thermal atomic layer deposition of Mo on Mo(110) using MoO2I2, NH3 and H2, pulsed in that order, doses: 10 Pa for 2 s then 100 Pa for 10 s then 100 Pa for 10 s, with 5 s purges | a mean-field microkinetic model on optB88-vdW//rev-vdW-DF2 (worse than guessing on published processes) (remark: this model missed its lab check; saturation is unsure, as dense layers rebuild the surface; no growth of Mo, with solid MoN favoured; that may be false, as this functional puts deposition too far uphill) | net number of Mo atoms deposited per unit area per cycle at 100 °C 0.00 atoms/nm² | net number of Mo atoms deposited per unit area per cycle at 300 °C 0.00 atoms/nm²